Mo4 S1 Se1 Te6 (Pm), +1% uniaxial strain along [010] by HSE06@PBE -> theoretical smallest direct gap 1.119 eV
MnFeNi2 (Pmmm) by PET-OMat-S (machine-learned potential) -> bulk modulus 127 GPa